Calculated properties

With DFT-LDA, we obtain for ZrMoCS (P-6m2) (+1% (0001) biaxial strain) a mean density of states in a window of roughly ±0.4 eV centred on EF of 0.524 states/eV per atom.
Calculations on Si8C5Ge3 (Cm) (+2.4% uniaxial strain along [001]) with GGA-PBEsol yield a mean density of states in a window of roughly ±0.4 eV centred on EF of 0.157 states/eV per atom, an energy difference ΔE with respect to the unstrained lattice of 5.354 meV atom⁻¹ and an applied uniaxial stress (σ > 0 for tension) of 5.204 GPa.
Calculations on Nb3VO8 (P2/m) (-1.5% (001) biaxial strain) with GGA-PBE yield a mean density of states in a window of roughly ±0.4 eV centred on EF of 0.469 states/eV per atom, a spin polarisation of the electronic states near the Fermi level of 34.19 %, a largest single-site spin moment (m_max) of 1.774 μB, an energy difference ΔE with respect to the unstrained lattice of 4.092 meV atom⁻¹ and a mean in-plane normal stress in the tension-positive convention of -3.596 GPa.
Calculations on W2MoReS8 (Pmm2) (+1.5% (010) biaxial strain) with DFT-LDA yield a mean density of states in a window of roughly ±0.4 eV centred on EF of 0.242 states/eV per atom.